First-principles data

Q: What does B3LYP-D4/C-PCM give for attack of H2O2 on the oxidized tantalum nitride surface model TaO(OH)2-NHTaO(OH)2 in water that cleaves Ta–N and leaves O–O intact (3 extra explicit H2O, [etchant] = 1 M, incoming ligand coordinates to the metal first) (remark: this method missed its lab check; rough, as its top isn't a saddle; the metal has fewer neighbors than in many solids, so may react far more easily than its film; the metal may hold too few waters; ωB97M-V's barriers on metals are below measured ones; forms with a further bridge, which can be much lower, were left out)?
A: The ΔG at 25 °C from the lower to the upper of the two points defining the ωB97M-V barrier is 23.6 kJ/mol.

Task: estimate the B3LYP-D4/C-PCM result for the aqueous cleavage of the Hf-O bond of Hf(OH)3-OHf(OH)3 (a cluster model of HfO2) by OH⁻ (4 further explicit waters, etchant at 1 mol/L, hydrolysis) (remark: this method missed its lab check; the metal has fewer neighbors than in many solids, so may react far more easily than its film; the metal may hold too few waters; ωB97M-V's barriers on metals are below measured ones; forms with a further bridge, which can be much lower, were left out).
Answer: ΔG at 25 °C from the lower to the upper of the two points defining the ωB97M-V barrier 45.2 kJ/mol

Task: estimate the B3LYP-D4/C-PCM result for the attack of HCl(aq) that breaks the Si–N bond of Si(NHSiH3)2(OH)-NHSiH3 (a cluster representing silicon nitride) (associative route in 1 M pre-associated etchant with 3 extra explicit solvent waters) (remark: this method missed its lab check; ωB97M-V's Si-N barriers are far below those from measured etch rates).
Answer: ΔG at 25 °C from the lower to the upper of the two points defining the ωB97M-V barrier 61.3 kJ/mol

Q: What does B3LYP-D4/C-PCM give for the cleavage of the Y–O bond by HF in water for the YCl2(H2O)-OY(OH)2(H2O) cluster model of Y2O3 (3 extra explicit H2O, [etchant] = 1 M, incoming ligand coordinates to the metal first) (remark: this method missed its lab check; the metal has fewer neighbors than in many solids, so may react far more easily than its film; the metal may hold too few waters; ωB97M-V's barriers on metals are below measured ones; forms with a further bridge, which can be much lower, were left out)?
A: The ΔG at 25 °C from the lower to the upper of the two points defining the ωB97M-V barrier is 39.0 kJ/mol.

Task: estimate the B3LYP-D4/C-PCM result for the aqueous cleavage of the Si-C bond of Si(OH)3-CH2SiH3 (a cluster model of SiC or SiCO) by OH⁻ (6 further explicit waters, etchant at 1 mol/L, associative path) (remark: this method missed its lab check; B3LYP-D4 and ωB97M-V disagree, so the saddle may be misplaced).
Answer: ΔG at 25 °C from the lower to the upper of the two points defining the ωB97M-V barrier 142.5 kJ/mol

Task: estimate the B3LYP-D4/C-PCM result for Ga–N bond cleavage in Ga(OH)2(H2O)-NHGa(OH)2(H2O) (a cluster model of GaN) by F⁻ in aqueous solution (3 extra explicit H2O, [etchant] = 1 M, incoming ligand coordinates to the metal first) (remark: this method missed its lab check; the metal has fewer neighbors than in many solids, so may react far more easily than its film; the metal may hold too few waters; ωB97M-V's barriers on metals are below measured ones; forms with a further bridge, which can be much lower, were left out).
Answer: ΔG at 25 °C from the lower to the upper of the two points defining the ωB97M-V barrier 60.4 kJ/mol

Q: What does B3LYP-D4/C-PCM give for the cleavage of the Ge–O bond by H3PO4 in water for the Ge(OH)F2-OGe(OH)3 cluster model of GeO2 (associative pathway, 3 additional explicit waters, etchant concentration 1 mol/L) (remark: this method missed its lab check)?
A: The ΔG at 25 °C from the lower to the upper of the two points defining the ωB97M-V barrier is 31.6 kJ/mol.

Q: What does B3LYP-D4/C-PCM give for Si–Ge bond cleavage in Si(SiH3)2(OH)-GeH3 (a cluster model of SiGe) by OH⁻ in aqueous solution (direct reaction in 1 M etchant without forming an adduct, 3 extra explicit solvent waters) (remark: this method missed its lab check; ωB97M-V's barriers for Ge and SiGe are far above those from measured etch rates)?
A: The ΔG at 25 °C from the lower to the upper of the two points defining the ωB97M-V barrier is 70.7 kJ/mol.

Task: estimate the B3LYP-D4/C-PCM result for Ge–Si bond cleavage in Ge(SiH3)2(OH)-SiH3 (a cluster model of SiGe) by F⁻ in aqueous solution (associative pathway, 3 additional explicit waters, etchant concentration 1 mol/L) (remark: this method missed its lab check; ωB97M-V's barriers for Ge and SiGe are far above those from measured etch rates).
Answer: ΔG at 25 °C from the lower to the upper of the two points defining the ωB97M-V barrier 146.8 kJ/mol

Task: estimate the B3LYP-D4/C-PCM result for the aqueous cleavage of the Si-Ge bond of SiH2(OH)-Ge(GeH3)3 (a cluster model of SiGe) by water (3 further explicit waters, in pure water, direct path with no adduct) (remark: this method missed its lab check; ωB97M-V's barriers for Ge and SiGe are far above those from measured etch rates).
Answer: ΔG at 25 °C from the lower to the upper of the two points defining the ωB97M-V barrier 76.3 kJ/mol

Q: What does B3LYP-D4/C-PCM give for Sn–O bond cleavage in Sn(OH)3-OSn(OH)3 (a cluster model of SnO2) by F⁻ in aqueous solution (no further explicit waters, etchant at 1 mol/L, a path on which the metal first binds the new group) (remark: this method missed its lab check; the metal has fewer neighbors than in many solids, so may react far more easily than its film; the metal may hold too few waters; with so few waters the separated reactants lie too high, so the etchant seems too reactive; ωB97M-V's barriers on metals are below measured ones; forms with a further bridge, which can be much lower, were left out)?
A: The ΔG at 25 °C from the lower to the upper of the two points defining the ωB97M-V barrier is 95.5 kJ/mol.

Task: estimate the B3LYP-D4/C-PCM result for the aluminum silicate model compound Si(OH)3-OAl(OH)2(H2O) undergoing Si–O cleavage by HF combined with H3O⁺ in aqueous medium (associative route in 1 M pre-associated etchant with 3 extra explicit solvent waters) (remark: this method missed its lab check; the metal has fewer neighbors than in many solids, so may react far more easily than its film; the metal may hold too few waters; forms with a further bridge, which can be much lower, were left out).
Answer: ΔG at 25 °C from the lower to the upper of the two points defining the ωB97M-V barrier 71.2 kJ/mol